HSE06 predicts that a Ga dangling bond backed by two As atoms and one O atom near the Al2O3 interface with the cation-terminated (001) face of In0.5Ga0.5As (0.5 Å into the In0.5Ga0.5As from interface 2, the lower cation-terminated (001) face of In0.5Ga0.5As against Al2O3, total charge 0, reaction: Ga• + H2S → Ga-SH + H) (remark: one path at one site in one model; the dangling bond's spin starts on another atom; the released atom ends up bonded, not free; not checked against measurements) has an energy of the initial state relative to the neutral dangling bond alone and H2S in the gas of 0.05 eV, an energy of the transition state relative to the neutral dangling bond alone and H2S in the gas of 1.06 eV and an energy of the final state relative to the neutral dangling bond alone and H2S in the gas of 1.01 eV.